DFT results

## rutile MoO2 (space group P42/mnm), (110) surface, 6.5 Å film
r²SCAN results
magnetization M: 0.67 Bohr magnetons per atom

## Zr2NbAu (space group P4/mmm), neutral Au-on-Nb antisite, 32-atom cell, from the pure elements
PBEsol results
ΔEf: -0.78 eV

## PdTe (space group R3m)
optB88-vdW results
DOS near EF (about ±0.4 eV): 0.467 states/eV per atom

## InMnVF₆ (112̄0) surface (space group P312), 11.0 Å film
HSE06 results
electron affinity: 3.34 eV